Calculated properties

K2IrBr6 (Fm-3m) | r2SCAN+SOC | near-Fermi-level density of states (DOS, window half-width ≈ 0.4 eV) 0.421 states/eV per atom